W2NbO8 (No. 38) was studied in PBE (remark: doubtful: the cell and its end members may not have kept one structure), where its excess enthalpy over a mechanical mixture of Cmmm W3O8 and Cmmm Nb3O8 equals -82.45 meV/atom.